Fr2TlScCl6 (Fm-3m) | r2SCAN+SOC | enthalpy of formation -2.16 eV atom⁻¹
monoclinic InGa₃As₃N (Pm, No. 6) | DFT (r2SCAN) | lowest zone-centre optic mode frequency (negative when imaginary) 59.32 1/cm